{"formula": "a-Hf0.51La0.29Sc0.2O0.702N0.702", "xc": "r2SCAN+rVV10", "remark": "a learned potential made the glass", "density [g/cm³]": 7.700, "Young's modulus [GPa]": 122, "mean coordination of the cations": 5.79, "mean bond length [Å]": 2.261, "formation energy [eV/atom]": -2.70}
{"formula": "amorphous As27Ge19Te44.3Se9.7", "xc": "DFT-HSE06", "remark": "a learned potential made the glass", "theoretical gap without tail states [eV]": 1.47}
{"formula": "amorphous Si58P20La12Ca10 oxide", "xc": "r2SCAN with HSE06's shift", "remark": "a learned potential made the glass", "refractive index at 633 nm": 1.577}
{"formula": "a-Si0.74Y0.15Ca0.11O0.761N0.703", "xc": "r2SCAN with HSE06's shift", "remark": "a learned potential made the glass", "theoretical Tauc gap [eV]": 4.78, "refractive index at 633 nm": 1.851}
{"formula": "amorphous 62Al2O3-38Y2O3 (mol%)", "xc": "r2SCAN+rVV10", "remark": "a learned potential made the glass", "density [g/cm³]": 4.032, "Young's modulus [GPa]": 129, "mean coordination of the cations": 5.19, "mean bond length [Å]": 2.030, "formation energy [eV/atom]": -3.48}
{"formula": "amorphous 61Ta2O5-29.5La2O3-9.5HfO2 (mol%)", "xc": "r2SCAN+rVV10", "remark": "a learned potential made the glass", "density [g/cm³]": 7.509, "Young's modulus [GPa]": 87.8, "mean coordination of the cations": 6.38, "mean bond length [Å]": 2.185, "formation energy [eV/atom]": -3.33}
{"formula": "amorphous Ti62La28Nb10 oxide", "xc": "r2SCAN+rVV10", "remark": "a learned potential made the glass", "density [g/cm³]": 4.748, "Young's modulus [GPa]": 95.8, "mean coordination of the cations": 6.12, "mean bond length [Å]": 2.144, "formation energy [eV/atom]": -3.43}
{"formula": "amorphous Sb37Te63", "xc": "r2SCAN+rVV10", "remark": "a learned potential made the glass", "density [g/cm³]": 5.863, "Young's modulus [GPa]": 21.1, "mean coordination": 2.64, "mean bond length [Å]": 2.898, "formation energy [eV/atom]": 0.00476}
{"formula": "a-Si58H42 (1.776 g/cc)", "xc": "r2SCAN with HSE06's shift", "remark": "a learned potential made the glass; this method failed a lab check: refractive index", "refractive index at 633 nm": 3.033}
{"formula": "amorphous Ta34Al30Mg19Si17 oxide", "xc": "a learned potential", "density [g/cm³]": 4.756, "number density [atoms/nm³]": 74.84, "mean coordination of the cations": 4.818}
{"formula": "amorphous Si13Te87", "xc": "r2SCAN with HSE06's shift", "remark": "a learned potential made the glass", "refractive index at 1550 nm": 4.371}
{"formula": "amorphous Co67Ta18Si15 alloy", "xc": "DFT-r2SCAN", "remark": "a learned potential made the glass", "density [g/cm³]": 10.50, "mean coordination": 12.4, "mean bond length [Å]": 2.584, "formation energy [eV/atom]": -0.0994}
{"formula": "amorphous Si68B32 oxide", "xc": "DFT-r2SCAN", "remark": "a learned potential made the glass", "static dielectric constant": 3.59}
{"formula": "amorphous N39B38Si23 at 2.682 g/cm³", "xc": "r2SCAN+rVV10", "remark": "a learned potential made the glass", "Young's modulus [GPa]": 231, "mean bond length [Å]": 1.709, "formation energy [eV/atom]": -0.591, "pressure [GPa]": 4.7}
{"formula": "amorphous Ge28Ga23Te27Se22", "xc": "r2SCAN+rVV10", "remark": "a learned potential made the glass", "density [g/cm³]": 5.158, "Young's modulus [GPa]": 34.5, "mean coordination": 3.23, "mean bond length [Å]": 2.577, "formation energy [eV/atom]": -0.205}
{"formula": "amorphous 33.3In2O3-29.8SnO2-28.4ZnO-8.5Al2O3 (mol%)", "xc": "r2SCAN+rVV10", "remark": "a learned potential made the glass", "density [g/cm³]": 6.272, "Young's modulus [GPa]": 113, "mean coordination of the cations": 5.35, "mean bond length [Å]": 2.081, "formation energy [eV/atom]": -1.91}
{"formula": "amorphous 30.7La2O3-39.2ZrO2-19.6HfO2-10.5SiO2 (mol%)", "xc": "DFT-r2SCAN", "remark": "a learned potential made the glass", "static dielectric constant": 23.2}
{"formula": "a-Si₀.₆₁B₀.₂₅Zr₀.₁₄O₁.₂₁N₀.₄₅", "xc": "r2SCAN+rVV10", "remark": "a learned potential made the glass", "density [g/cm³]": 2.799, "Young's modulus [GPa]": 93.5, "mean coordination of the cations": 3.92, "mean bond length [Å]": 1.693, "formation energy [eV/atom]": -2.38}
{"formula": "amorphous 61.2HfO2-17.6La2O3-21.2TiO2 (mol%)", "xc": "DFT-r2SCAN", "remark": "a learned potential made the glass", "static dielectric constant": 22.4}
{"formula": "amorphous Si40Y32Al28 oxynitride with 13% N", "xc": "r2SCAN+rVV10", "remark": "a learned potential made the glass", "density [g/cm³]": 3.621, "Young's modulus [GPa]": 112, "mean coordination of the cations": 4.89, "mean bond length [Å]": 1.982, "formation energy [eV/atom]": -3.07}
{"formula": "amorphous 53.6La2O3-40HfO2-6.4Ta2O5 (mol%)", "xc": "r2SCAN with HSE06's shift", "remark": "a learned potential made the glass", "theoretical Tauc gap [eV]": 5.09, "refractive index at 633 nm": 2.086}
{"formula": "amorphous Si76La24 oxide", "xc": "DFT-r2SCAN", "remark": "a learned potential made the glass", "static dielectric constant": 7.68}
{"formula": "amorphous 65.6ZnO-31.8SnO2-2.6Ga2O3 (mol%)", "xc": "r2SCAN+rVV10", "remark": "a learned potential made the glass", "density [g/cm³]": 6.112, "Young's modulus [GPa]": 113, "mean coordination of the cations": 4.83, "mean bond length [Å]": 2.017, "formation energy [eV/atom]": -1.67}
{"formula": "amorphous 52.1Al2O3-29.1SrO-12La2O3-6.8Nb2O5 (mol%)", "xc": "r2SCAN+rVV10", "remark": "a learned potential made the glass", "density [g/cm³]": 3.963, "Young's modulus [GPa]": 95.7, "mean coordination of the cations": 5.19, "mean bond length [Å]": 2.122, "formation energy [eV/atom]": -3.30}
{"formula": "amorphous 60.4SnO2-16.4In2O3-9.4Ga2O3-13.8ZnO (mol%)", "xc": "r2SCAN+rVV10", "remark": "a learned potential made the glass", "density [g/cm³]": 6.349, "Young's modulus [GPa]": 114, "mean coordination of the cations": 5.45, "mean bond length [Å]": 2.061, "formation energy [eV/atom]": -1.78}
{"formula": "a-Ge33Se34Te21S12", "xc": "r2SCAN+rVV10", "remark": "a learned potential made the glass", "density [g/cm³]": 4.481, "Young's modulus [GPa]": 21.7, "mean coordination": 2.68, "mean bond length [Å]": 2.442, "formation energy [eV/atom]": -0.139}
{"formula": "amorphous 36ZrO2-31.5SiO2-12.4La2O3-20.2HfO2 (mol%)", "xc": "DFT-r2SCAN", "remark": "a learned potential made the glass", "static dielectric constant": 15.9}
{"formula": "a-Al0.37Si0.33B0.3O1.19N0.316", "xc": "r2SCAN with HSE06's shift", "remark": "a learned potential made the glass", "theoretical Tauc gap [eV]": 5.52, "refractive index at 633 nm": 1.624}
{"formula": "a-Ga17Se59Te24", "xc": "r2SCAN+rVV10", "remark": "a learned potential made the glass", "density [g/cm³]": 4.891, "Young's modulus [GPa]": 20.0, "mean coordination": 2.53, "mean bond length [Å]": 2.503, "formation energy [eV/atom]": -0.193}
{"formula": "amorphous 60ZrO2-40SrO (mol%)", "xc": "DFT-r2SCAN", "remark": "a learned potential made the glass", "static dielectric constant": 20.3}
{"formula": "amorphous Si65Ca35 oxynitride with 65% N", "xc": "r2SCAN+rVV10", "remark": "a learned potential made the glass", "density [g/cm³]": 2.933, "Young's modulus [GPa]": 133, "mean coordination of the cations": 4.68, "mean bond length [Å]": 2.048, "formation energy [eV/atom]": -1.91}
{"formula": "amorphous In50Zr26Sn24 oxide", "xc": "r2SCAN with HSE06's shift", "remark": "a learned potential made the glass", "theoretical Tauc gap [eV]": 3.08, "refractive index at 633 nm": 2.083}